First-principles data

Formula & Space group & System & measured & Theory & Remark & Result \\
\hline
BiInTe$_{3}$ & P2$_{1}$/m & 2D form, 1 layer thick & - & HSE06+D3 & - & mean nearest-neighbour distance 2.790 angstrom; out-of-plane distance between the outermost atoms 5.060 angstrom; unit-cell parameter a 4.381 angstrom; lattice constant b 11.65 angstrom \\
Fe5CoSi2 & P-4m2 & - & - & r2SCAN+rVV10 & - & electronic DOS in a window of about ±0.4 eV centered on the Fermi energy 0.593 states/eV per atom; spin polarization around the Fermi energy -28.34 %; max. atomic spin moment m$_{s}$ 2.742 μB \\
As$_{2}$In$_{4}$NP & P$\bar{4}$2m & neutral v$_{In}$, 32-atom supercell, referenced to the pure elements & - & PBEsol & - & defect formation enthalpy ΔH$_{f}$ 2.9 eV \\
Hf$_{4}$SSe & Amm2 & - & - & r2SCAN & - & electronic DOS in a window of about ±0.4 eV centered on the Fermi energy 0.423 states/eV per atom \\
βII-Li$_{2}$MnO$_{4}$Si & - & - & - & DD-RSH-CAM & - & calculated widest gap in the density of states around E$_{F}$ 6.891 eV; calculated occupied-unoccupied gap 6.891 eV; max. atomic spin moment m$_{s}$ 4.657 μB \\
CGe$_{2}$Si$_{9}$ & Cm & neutral Si$_{Ge}$ (site 1 of 2), 48-atom supercell, referenced to the pure elements & - & LDA & doubtful: it includes the strain energy of another functional's geometry & defect formation enthalpy ΔH$_{f}$ -0.1 eV \\
NbPbTa$_{7}$ & Imm2 & - & - & HSE06 & - & E$_{form}$ 0.0 eV/atom \\
(010) As$_{2}$Ga$_{3}$InN$_{2}$ surface & Cm & 3.6 Å slab & - & LDA & doubtful: it includes the strain energy of another functional's geometry & surface energy 0.1 J/m² \\
CSi$_{2}$ & I$\bar{4}$m2 & Bi$_{Si}$ (next to 4 C), 1 out of 20 & - & TM & doubtful: it includes the strain energy of another functional's geometry & substitutional energy 4.0 eV \\
Ti3CrRu4 & P4/mmm & neutral Cr vacancy, 32-atom cell & - & PBEsol & doubtful & total magnetization of the cell 1.715 μB \\
CdCu$_{2}$SnTe$_{4}$ & I$\bar{4}$2m & Fe$_{Cd}$, 1 out of 4 & - & r2SCAN+rVV10 & doubtful: the moment doesn't fit the electron count, so bands are partly filled on this k-mesh & total magnetization of the cell 3.852 μB; max. atomic spin moment m$_{s}$ 3.357 μB \\
(010) AsCoMg surface & Pnma & 9.8 Å slab & - & LDA & doubtful: it includes the strain energy of another functional's geometry & surface energy 1.4 J/m² \\
AlCuSSe & Cc & - & - & r2SCAN & - & average nearest-neighbor distance around S (CN = 4) 2.281 angstrom \\
Pt$_{2}$RhZn & R$\bar{3}$m & - & - & MACE-MPA-0 (machine-learned potential) & - & C$_{44}$ 66.81 GPa; Poisson's ratio from the Hill-averaged bulk and shear moduli 0.337; polycrystalline longitudinal sound velocity 4.527 km s⁻¹; transverse sound velocity v$_{t}$ of the polycrystalline aggregate 2.243 km s⁻¹; Debye temperature from elastic wave velocities 305.5 K \\
Ca$_{2}$IrZn$_{6}$ & P$\bar{3}$m1 & - & - & PET-OMat-S (machine-learned potential) & without LO-TO splitting & highest phonon wavenumber at q = 0 (without LO–TO splitting) 218 cm-1 \\
MoPdV$_{2}$ & P4/nmm & - & - & r2SCAN & - & calculated bandgap 0.0 eV \\
Y2Ni3 & Cmce & - & - & LDA & - & electronic DOS in a window of about ±0.2 eV centered on the Fermi energy 0.734 states/eV per atom \\
Au$_{2}$Ba$_{6}$IrPt & R3 & - & - & r2SCAN+rVV10+SOC & - & E$_{form}$ -0.5 eV/atom \\
Ga$_{2}$LaY & P4/mmm & neutral Y$_{Ga}$, supercell size: 32 atoms & - & r2SCAN+SOC & - & electronic DOS in a window of about ±0.4 eV centered on the Fermi energy 0.664 states/eV per atom \\
GeS$_{2}$ & Fdd2 & - & GeS2 (amorphous, glass): optical gap = 3.2 eV (approximate) & r2SCANh & - & calculated widest gap in the density of states around E$_{F}$ 3.505 eV; calculated occupied-unoccupied gap 3.505 eV \\
(100) D022 Ni$_{3}$W surface & - & 3.5 Å slab & - & HISS+SOC & - & work function 5.1 eV \\
(100) AlFe$_{5}$Mn$_{2}$ surface & I4/mmm & 9.7 Å slab & - & HSE06 & - & calculated bandgap 0.0 eV \\
GaIn$_{3}$Mg$_{4}$ & P4/mmm & - & - & r2SCAN & - & volume per atom 22 Å^3/atom \\
Al$_{4}$IrNi$_{2}$Rh & P4/mmm & Cu$_{Ni}$, 1 out of 8 & - & BLYP & - & electronic DOS in a window of about ±0.4 eV centered on the Fermi energy 0.382 states/eV per atom \\
Sr2Ca2In2N & I41/amd & (110) surface, 9.1 Å film & - & r2SCAN & - & mean nearest-neighbour distance 2.555 angstrom; film thickness measured between the outermost atomic centers 8.118 angstrom; separation of the closest pair of atoms 2.165 angstrom \\
Cd$_{3}$HgSe$_{4}$ & Pmn2$_{1}$ & - & - & Stillinger-Weber (force field) & - & volume per atom 28 Å^3/atom \\
Hf$_{2}$N$_{6}$NbZr$_{3}$ & P4mm & - & - & LDA & doubtful: it includes the strain energy of another functional's geometry & E$_{form}$ -2.0 eV/atom \\
Al$_{3}$BaCu$_{6}$Eu$_{2}$ & C2/m & - & - & PBEsol & - & magnetic moment per atom 1.2 μB per atom \\
(110) Au$_{4}$Cu$_{5}$Ni surface & P4/mmm & 6.2 Å slab & - & HSE06 & - & electronic DOS in a window of about ±0.2 eV centered on the Fermi energy 0.280 states/eV per atom \\
(101) Hf$_{3}$IrRu$_{2}$ surface & P4/mmm & 9.2 Å slab & - & r2SCAN+SOC & - & electronic DOS in a window of about ±0.2 eV centered on the Fermi energy 0.521 states/eV per atom \\
Ga$_{2}$In$_{2}$STe$_{5}$ & Cm & neutral S$_{Te}$ (next to 1 Ga and 2 In), supercell size: 30 atoms & - & r2SCAN & - & calculated widest gap in the density of states around E$_{F}$ 0.238 eV; calculated occupied-unoccupied gap 0.238 eV \\
Zr4Se3S & C2 & - & - & HSE06 & doubtful: it includes the strain energy of another functional's geometry & E$_{mix}$ (ref. ZrS and ZrSe, both I41md) 15.99 meV/atom \\